First-principles data

When a neutral Va_Sc center (6-fold site) in CSc5Se4 (space group I4/m) (30 atoms per supercell) is calculated with AM05, the average DOS within approximately ±0.4 eV of the Fermi level is 0.441 states/eV per atom.
We ran HSE06 on an Al_In center (site 2 of 5) in Ag9In5 (space group P3m1) (20% Al doping) and found that its average DOS within approximately ±0.4 eV of the Fermi level is 0.315 states/eV per atom.
We ran PBEsol on a Pt_Al center in 211 MAX phase AlCTi2 (1 in every 8 substituted) and found that its average DOS within approximately ±0.4 eV of the Fermi level is 0.515 states/eV per atom.
We ran r2SCAN+rVV10 on a neutral Mg_Pd center (next to 8 Pd and 4 Sc) in MgPd6Sc (space group P4/mmm) (32 atoms per supercell) and found that its average DOS within approximately ±0.4 eV of the Fermi level is 0.658 states/eV per atom.
We ran SCAN on a neutral Nb-on-Ti antisite in TiNbSi2As2 (space group P4mm) (24-atom cell) and found that its average DOS within approximately ±0.4 eV of the Fermi level is 0.271 states/eV per atom.
When a Hf_Ru center in B2 RuSi (1 in every 16 substituted) is calculated with LAK, the average DOS within approximately ±0.4 eV of the Fermi level is 0.318 states/eV per atom.
We ran PBEsol on a neutral Va_Se center (site 2 of 2) in GeSc4Se3 (space group I4/mmm) (32 atoms per supercell) and found that its average DOS within approximately ±0.4 eV of the Fermi level is 0.430 states/eV per atom.
When a W_Tc center in Br3Tc (space group Pmmn) (12.5% W doping) is calculated with optPBE-vdW, the average DOS within approximately ±0.4 eV of the Fermi level is 0.901 states/eV per atom.